According to RPBE on r2SCAN+rVV10 geometries, a shorted capacitor of polar (Pca21) Hf0.5Zr0.5O2 (111) between Ru(0001) electrodes (6 cation planes thick, ordered alloy, hcp Ru strained to fit the film, abrupt single-domain model, polarization counted from cubic fluorite, with 1/2 O removed for each outermost cation at its top interface, polarized toward the top interface) (remark: not checked against measurements) has a top-contact Schottky barrier for electrons minus that of the stoichiometric contact of -0.40 eV. According to r2SCAN+rVV10, tetragonal (P4mm) BaTiO3(001) sandwiched between SrO-terminated SrRuO3(001) electrodes under short-circuit conditions (17 cation planes thick, ending in TiO2, cubic perovskite SrRuO3 strained to fit the film, abrupt single-domain model, with Zr in place of all the outermost cations at its top interface, polarized away from the top interface) (remark: not checked against measurements; a band edge is near the Fermi level in r2SCAN+rVV10, so carriers may spill into the film) has a top-contact Schottky barrier for electrons minus that of the stoichiometric contact of -0.21 eV. According to LDA on r2SCAN+rVV10 geometries, an MFM capacitor at V = 0 (film: Pca21 Hf0.5Zr0.5O2 (001), both electrodes: Mo (110)) (abrupt-interface single-domain slab with 8 cation planes, ordered cation arrangement, film lattice imposed in plane on bcc Mo, zero of polarization at cubic fluorite, 1/2 O inserted at the top interface per topmost cation, P toward the top electrode) (remark: not checked against measurements) has a top-contact Schottky barrier for electrons minus that of the stoichiometric contact of 0.10 eV. According to LDA on r2SCAN+rVV10 geometries, a capacitor at V = 0 (film: wurtzite Al0.67Sc0.33N (0001), both electrodes: TiN (111) with Ti termination) (8 cation planes thick, ordered alloy with zigzag chains of the rarer cation, rock-salt TiN strained to fit the film, abrupt single-domain model, with 1 N added for each outermost cation at its top interface, polarized toward the top interface) (remark: not checked against measurements; the electrode is strained by up to 5.6%) has a top-contact Schottky barrier for electrons minus that of the stoichiometric contact of 0.25 eV. At the RPBE on r2SCAN+rVV10 geometries level, an MFM capacitor at V = 0 (film: Pca21 Hf0.5Zr0.5O2 (001), both electrodes: W (110)) (bcc W strained to fit an ordered-alloy film of 8 cation layers, sharp interfaces, single domain, P defined relative to cubic fluorite, top-electrode interface with 100% La substitution in the outermost cation layer and 1/2 O removed per substituent, poled away from the top electrode) (remark: not checked against measurements) shows a top-contact Schottky barrier for electrons minus that of the stoichiometric contact of 0.62 eV. According to RPBE on r2SCAN+rVV10 geometries, (0001)-oriented wurtzite Al0.67Sc0.33N between shorted (111)-oriented platinum electrodes (8 cation planes thick, ordered alloy with zigzag chains of the rarer cation, fcc Pt strained to fit the film, abrupt single-domain model, with 1/3 N removed for each outermost cation at its top interface, polarized away from the top interface) (remark: not checked against measurements) has a top-contact Schottky barrier for electrons minus that of the stoichiometric contact of -0.20 eV. At the r2SCAN+rVV10 level, a shorted PbTiO3-based FeCAP (P4mm phase, (001) orientation) with Pt(001) electrodes (17 cation planes thick, ending in PbO, fcc Pt strained to fit the film, abrupt single-domain model, with Sr in place of all the outermost cations at its top interface, polarized away from the top interface) (remark: not checked against measurements) shows a top-contact Schottky barrier for electrons minus that of the stoichiometric contact of 0.33 eV. According to RPBE on r2SCAN+rVV10 geometries, a polar Pca2_1 Hf0.5Zr0.5O2(001) slab between the Ti faces of two TiN(111) electrodes shorted together (ordered alloy slab spanning 8 cation planes, NaCl-structure TiN constrained to the film's in-plane lattice, one domain, abrupt interfaces, 1/6 extra oxygen per outermost cation at the top interface, P referenced to cubic fluorite and pointing at that interface) (remark: not checked against measurements; sensitive to spin; the reference film became distorted at an interface) has a top-contact Schottky barrier for electrons minus that of the stoichiometric contact of 0.32 eV. According to r2SCAN+rVV10, tetragonal (P4mm) PbTiO3(001) sandwiched between SrO-terminated SrRuO3(001) electrodes under short-circuit conditions (17 cation planes thick, ending in TiO2, cubic perovskite SrRuO3 strained to fit the film, abrupt single-domain model, with Al in place of all the outermost cations at its top interface, polarized toward the top interface) (remark: not checked against measurements; carriers spilled into the film in r2SCAN+rVV10, so barriers and fields reflect a pinned band edge, not the interface; sensitive to spin in the reference capacitor; carriers spilled into the film in r2SCAN+rVV10, so barriers and fields reflect a pinned band edge, not the interface in the reference capacitor) has a top-contact Schottky barrier for electrons minus that of the stoichiometric contact of 1.12 eV.